Simulation summary

The reaction Al(CH3)3(g) + NH2* → NH(Al(CH3)2)* + CH4(g) (exchange with a surface group; the two bonds swap partners) at a surface Ga atom on otherwise adsorbate-free GaN(10-10) surface (neighbouring N capped by H, 1.32 nm² simulation cell) was studied in RPBE//r2SCAN+rVV10 (remark: not checked against measurements), where its surface reaction barrier from the adsorbed reactant, E_act equals 1.70 eV, its E_TS − E(separated reactants) equals 0.52 eV and its reverse reaction barrier relative to the adsorbed product state equals 1.35 eV. Within r2SCAN+rVV10, a C atom (in C4H12N2Sn, which has no bond to the surface; bonded to 3 H and N; one of 4 alike) of reacted Sn(NMe2)4 (split into C4H12N2Sn (with no bond to the surface), C2H6N (on Si) and C3H9N (with CH3 from the slab, with no bond to the surface)) on α-cristobalite SiO2(101) with OSiMe3 and OH coverages of 2.4 and 2.4 nm⁻² (adsorption density 0.61 nm⁻²) (remark: one of several forms of this termination; other products may be lower) is found to have a min. C-H bond distance of 1.09 Å, a longest C-H bond distance of 1.11 Å, a d_C-N of 1.44 Å and a perpendicular height above the outermost heavy atom of the adsorbate-free substrate of 2.2 Å. Within HSE06-D3(BJ)//r2SCAN+rVV10, the reaction O-H* + Hf(NMe2)4 → O-Hf(NMe2)3* + HNMe2 (Hf(NMe2)4 = tetrakis(dimethylamido)hafnium) at a full inhibitor layer of (diethylamino)trimethylsilane (bound by SiMe3(NEt2) + H* → SiC3H9* + C4H11N; 2.5 per nm²), less one molecule per cell, on a-HfO2 with a surface OH coverage of 6.7 per nm² (1.19 nm² periodic slab model) (remark: not checked against measurements; from a constrained structure, not a true saddle; one patch of a glass that a learned potential made; the top may be a constrained point on the way into the layer) is found to have an energy of the transition state with respect to the separated reactants of -1.04 eV and a transition-state destabilization by the inhibitor (positive if raised), inhibited minus uninhibited surface at their respective best sites of 1.01 eV. Within RPBE ΔSCF on r2SCAN+rVV10 geometries, a C atom (in C7H20NSi, which has no bond to the surface; bonded to 3 H and C; one of 2 alike) of reacted SiMe3(NEt2) (turned into C7H20NSi (with H from the slab, with no bond to the surface)) on Ru(0001) with 1 ML of H in fcc sites (adsorption density 0.99 nm⁻²) (remark: not checked against measurements; other products may be lower; the hole is probably overscreened in this small cell; a charge-transfer final state, so the main line may lie higher) is found to have a core-level C 1s binding-energy shift (relative to C bonded to 3 H and C in gaseous SiMe3(NEt2), after adding the adsorbate-free surface's work function) of 0.88 eV. Within r2SCAN on r2SCAN+rVV10 geometries, a C atom (in a molecule with no bond to the surface; bonded to 3 H and O) of intact adsorbed MeOH on hydroxylated α-Al2O3(0001) surface with 15.3 bridging OH groups per nm² (adsorption density 0.73 nm⁻²) is found to have a ground-state q_Bader(C) of 0.57 e, a Q_Bader of C (final state, incl. core-hole charge) of -0.55 e and an increase in the adsorbate's Bader electron population with the core hole (an overestimate of the charge transfer) of 0.08. Within transition-state theory on rev-vdW-DF2//r2SCAN+rVV10, MoOCl4 adsorbed on a full inhibitor layer of pyridine (bound by pyridine → C5H4N* + ½ H2; 4.5 per nm²), less one molecule per cell, on clean TiN(100) (1.78 nm² periodic slab model) (remark: not checked against measurements; with estimated vibrations) is found to have an Arrhenius activation energy for molecular desorption (400 °C) of 2.28 eV, a 250 °C rate constant for desorption as the intact molecule, as log10(k/s⁻¹) of -3.7, a 400 °C rate constant for desorption as the intact molecule, as log10(k/s⁻¹) of 1.2 and a 550 °C rate constant for desorption as the intact molecule, as log10(k/s⁻¹) of 4.3. Within HSE06-D3(BJ)//r2SCAN+rVV10, the reaction O-H* + MoCp2H2 → O-MoH2(C5H5)* + CpH (MoCp2H2 = bis(cyclopentadienyl)dihydridomolybdenum) on β-Si3N4(0001) slab carrying 6.0 OH and 6.0 NH surface groups per nm² (1.50 nm² periodic slab model) (remark: r2SCAN+rVV10 missed its lab check on barriers; the slab has a lower form) is found to have an E_TS − E_IS, with the adsorbed state as initial state (IS) of 1.76 eV and an energy of the transition state with respect to the separated reactants of 0.83 eV. a single Ir adatom at a B step (with a triangular microfacet) of Rh(111) was studied in transition-state theory on r2SCAN+rVV10 with PBEsol's prefactor (remark: this method missed its lab check on barriers; the adatom is metastable, as it's lower once it enters or rearranges the surface; the slab's magnetism may be an artefact), where its downhill hop rate across the step edge, per path, 25 °C equals 270 s⁻¹, its downhill hop rate across the step edge, per path, 100 °C equals 24000 s⁻¹, its downhill hop rate across the step edge, per path, 250 °C equals 4.2e+06 s⁻¹ and its downhill hop rate across the step edge, per path, 400 °C equals 7.4e+07 s⁻¹. Within B2GP-PLYP-D3(BJ)//ωB97X-D3(BJ), gaseous RuH(PF3)⁺ (triplet, cation of: hydrido(trifluorophosphine)ruthenium) (remark: the singlet is spin-contaminated, so the true gap is probably about twice this) is found to have a singlet–triplet electronic energy gap (E_S − E_T) of 0.32 eV. Within B3LYP-D4/C-PCM with no outer waters, [CoCl6]³⁻ dissolved in water (octahedral coordination, spin singlet) (remark: a closed shell was kept, though an open one is lower) is found to have a largest harmonic vibrational wave number ν̃ of 285 1/cm. Within DD-r2SCAN, a pair made of the H interstitial and N replacing O in cubic yttrium oxide [Ia-3, #206] (most favourable atomic arrangement for each defect charge) (remark: the pair may not be bound; not checked against measurements) is found to have a trap level E_t − E_v (3+/0) of 1.86 eV, a pressure coefficient of the energy separation from the VBM up to the (+3/0) level of -13 meV/GPa and a pressure dependence of the (+3/0) level depth below E_C, d(E_C − E_T)/dP of 42 meV/GPa. Within r2SCAN on HSE06 geometries, a pair made of a N-site vacancy and B replacing Si in disilicon dinitride oxide [Cmc21, #36] (charge -1, spin 1/2, about C1 symmetry, nucleus: Si with 1 O at 1.62 Å and 3 N at 1.73 to 1.74 Å, 2.91 Å from the atom with the most spin) (remark: this charge is never the stable one; the isotropic part lacks core polarization) is found to have a ²⁹Si isotropic hf coupling (A_xx + A_yy + A_zz)/3 of -38.8 MHz and an axial spin-dipolar term b of the ²⁹Si A-tensor (A∥ = a_iso + 2b) of -1.92 MHz. an adlayer of atomic Cl on Si-terminated PtSi(011) (axes b < a < c) (1.58 nm² cell) was studied in RPBE//rev-vdW-DF2 (remark: not checked against measurements; the surface itself rearranges), where its ΔE_f per adsorbate at 10.1 nm^-2 vs. Cl2(g), mean equals -1.30 eV. The {100}-microfaceted close-packed step (A step) on the (111) surface of nickel disilicide (fluorite structure, unreconstructed, full Si-Ni-Si trilayer termination, single-layer step on vicinal (113), terrace width 5.5 Å, second most stable edge in PBEsol at midpoint chemical potentials, lowest-coordinated edge atom 5-fold Si, 1 excess Si per period relative to bulk and terraces, for the 8-fold coordinated Si atom (2.80 Å cutoff)) was studied in PBEsol, where its z − z_bulk (z along the outward normal of the vicinal surface) equals 0.07 Å and its average bond length change relative to bulk equals 0.8 %. Within CCSD(T)//ωB97X-D3(BJ), the O⁻ + CrBr2⁺ ion-pair channel of gas-phase CrOBr2 under electron impact (remark: not checked against measurements; some of this molecule's thresholds have a large triples correction; spin-contaminated) is found to have a thermochemical threshold at 0 K of 12.96 eV. In2IrLi [Fm-3m, #225] was studied in TASK (remark: not checked against measurements), where its S_F, summed over both spins equals 31.3 Å⁻², its mean Fermi velocity v_F equals 10.6 ×10⁵ m/s and its electronic density of states at the Fermi energy, N(E_F) equals 0.326 states/(eV atom). A Si self-interstitial in scandium monosilicide [Cmcm, #63] was studied in RPBE (remark: not checked against measurements), where its E_f,eff (300 °C, stoichiometric composition) equals 3.04 eV. Within PBEsol, a single Ru adatom on Mo(110) with Co in a quarter of its top layer (remark: the same calculation in r2SCAN+rVV10 missed its lab check on metal adatoms; the added element's arrangement is assumed) is found to have a ΔE_ads from the free atom (negative = exothermic) of -7.211 eV. Within r2SCAN+rVV10//rev-vdW-DF2, scission of surface-bound SiH2N(CH3)2 into surface-bound N(CH3)2 and SiH2 on the Co/Si termination of CoSi(100) (remark: not checked against measurements; the slab's lower magnetic state isn't used) is found to have an energy change of the surface reaction, each species adsorbed on its own of 0.29 eV. An In atom (neighbours O at 2.00, 2.08, 2.14, 2.15 and 2.65 Å; nearest metal In at 3.11 Å; 4.82 Å from the defect) at an O vacancy (charge +1; the missing O was bonded to 2 Ga and 3 Zn; nearest metals Ga at 1.6 Å, Zn at 2.3 Å, Zn at 2.4 Å, Ga at 2.4 Å and Zn at 2.4 Å) in amorphous InGaZnO4 of low density (5.53 g/cm³) was studied in LAK on r2SCAN geometries (remark: a learned potential made the glass; this form is never the stable one in HSE06), where its spin-up minus spin-down s-electron count in the atomic PAW sphere equals 0.002 electrons, its p spin population ρ_p inside the atom's PAW sphere equals 0.001 electrons and its d component of the site-projected spin magnetisation (PAW sphere) equals 0.000 electrons. Ruddlesden-Popper Sr3Ti2O7 with 1 Ba for Sr in 2 formula units (stress-free, space group Cmmm, the ideal Ruddlesden-Popper cell's axes a ≤ b) was studied in r2SCAN+rVV10 (remark: not checked against measurements), where its unit-cell dimension a equals 3.912 Å, its lattice parameter b equals 3.912 Å, its lattice constant c equals 20.383 Å, its formula unit volume V_fu equals 155.99 Å3 and its average cation–anion–cation bond angle between linked octahedra equals 178.9 °. An O atom (neighbours Zn at 1.97 Å (which has 5 O), Zn at 1.98 Å (3 O), In at 2.06 Å (5 O), Zn at 2.43 Å (4 O); 2.81 Å from the defect) at interstitial H (charge -1; as H on metal; nearest metals Zn at 1.6 Å, Zn at 1.7 Å, In at 2.7 Å, In at 3.4 Å and Ga at 3.6 Å) in amorphous multicomponent oxide with In, Ga and Zn cations in a mole ratio of 5:1:6 was studied in r²SCAN (remark: such values missed their lab check; a learned potential made the glass; usually not the lowest form at this charge; includes a lasting rearrangement of the glass), where its C_Q (e²qQ/h) of ¹⁷O equals 4.26 MHz and its quadrupole asymmetry parameter η equals 0.70. Within PBE0-D3(BJ) on r2SCAN+rVV10 geometries, the reaction Si-N + HF → Si-F + H-N of one molecule with one Si-N bond in silicon-rich a-SiN:H ([H] = 13 at.%, cell composition Si52N56H16) (at one 1.75 Å bond selected for its low-energy transition state, attacked Si coordinated to 3 N and 1 Si, leaving N to 3 Si at 113° and 116° to that bond) (remark: the same calculation in r2SCAN+rVV10 missed its lab check on reaction energies; the glass is a bond-switching model; the attacked bond doesn't fully break) is found to have an overall reaction energy from the free gas molecule and guest-free glass to the product (negative if downhill) of -0.75 eV. A Ga atom (with a share of the trapped electrons; neighbours O at 1.83, 1.93 and 1.94 Å; nearest metal Ga at 2.58 Å; 1.51 Å from the defect) at an O vacancy (charge 0; the missing O was bonded to 3 Ga; nearest metals Ga at 1.4 Å, Ga at 1.5 Å, Ga at 2.1 Å, Ga at 3.2 Å and Ga at 3.3 Å) in amorphous oxide of Ga and Zn in the atomic ratio 5:1 was studied in r²SCAN (remark: not checked against measurements; a learned potential made the glass; with the core hole its sign may differ), where its Ga 1s binding energy shift in the initial-state approximation, relative to the Ga mean in the pristine film equals 0.01 eV and its initial-state contribution to the Ga 1s binding energy shift, referenced to the same atom with no defect present equals 0.11 eV.